First-principles data

CrRu2Ga2 (I4/mmm) / r2SCAN / net magnetic moment μ 0.41 μB per atom